Calculations on a sheet of Sb4S3SeTe2 (+2% uniaxial strain along a shortest lattice vector) with HSE yield a calculated direct gap E_g,dir of 1.344 eV.
Calculations on tetragonal Ca₄Sb₂O (I4/mmm) (in the unit cell of Ca₄As₂O) with HSE yield a calculated direct gap E_g,dir of 1.754 eV.
Calculations on PbZnTe2 (P3m1) (on the lattice of PbCdTe2) with GGA-PBE yield a calculated direct gap E_g,dir of 1.200 eV.
In experiments on unstrained Sb2Se3 (orthorhombic, Pnma), the smallest direct gap is 1.17 eV (298 K). With HSE06@PBE, we obtain for Sb2Se3 (Pnma) (+2.25% biaxial strain in the (100) plane, other dimensions held) a calculated direct gap E_g,dir of 1.302 eV.
With HSE06@PBE, we obtain for orthorhombic CsAuSe (Cmcm) (under uniaxial strain of +2.4% in the [100] direction) a calculated direct gap E_g,dir of 2.740 eV.
With GW (G0W0@PBE), we obtain for rhombohedral InSbSe₂Te (R3m) (ε_biax = +1% in the (0001) plane) (remark: doubtful: the step to a band edge, which was taken from another method's bands, may not hold here) a calculated direct gap E_g,dir of 0.525 eV.
Calculations on SiSe2 (P3121) (+0.5% biaxial strain in the (0001) plane) with MS2 yield a calculated direct gap E_g,dir of 2.157 eV.
Calculations on tetragonal LiZnNbO₄ (P4₃22) (in the unit cell of LiMnNbO₄) with PBE0 yield a calculated direct gap E_g,dir of 6.466 eV.